When YInSe2 (space group R-3m) is calculated with r2SCAN, the clamped-ion dielectric permittivity ε(∞) is 8.28, the wavenumber of the lowest optical phonon at the Γ point is 42 cm-1 and the ω_max(Γ) with LO–TO splitting is 227 cm-1. We ran r2SCAN on Ba3Lu2O5Se (space group P4/mmm, #123) and found that its clamped-ion dielectric permittivity ε(∞) is 4.44, its wavenumber of the lowest optical phonon at the Γ point is 39 cm-1 and its ω_max(Γ) with LO–TO splitting is 738 cm-1. When Na2PbHg3Cl12 (space group C2/m) is calculated with HSE06+D3, the clamped-ion dielectric permittivity ε(∞) is 3.16, the wavenumber of the lowest optical phonon at the Γ point is 21 cm-1 and the ω_max(Γ) with LO–TO splitting is 353 cm-1.